| compound | symmetry | theory | result |
|---|---|---|---|
| tetragonal RuCuAl | P4/nmm | DFT (PBEsol) | density of states within about 0.2 eV of the Fermi level 0.754 states/eV per atom |
| KClF2 | P63/mmc | DFT-LDA | hole mass (harmonic mean over directions) 2.571 m_e |
| monoclinic Ga4SiO8 | C2/m | DFT (r2SCAN) | density 5.316 g/cm³; mean distance to the nearest neighbour 1.819 Å; lattice constant a 12.29 Å; lattice constant b 2.942 Å; lattice constant c 9.311 Å; β of the conventional cell 126.2 ° |
| tetragonal MgW2Si2 | P4/mbm | PET-OMat-S (machine-learned potential) | energy of formation -0.04 eV/atom |